Calculated properties

We ran r2SCAN meta-GGA on monoclinic Sc5TiC4 (scandium titanium carbide) (space group C2/m, No. 12) and found that its G is 83.2 GPa, its Young's modulus of elasticity is 202 GPa, its Poisson ratio is 0.21, its crystal density is 3.57 g/cm^3, its K is 116 GPa and its universal anisotropy index A^U is 0.17.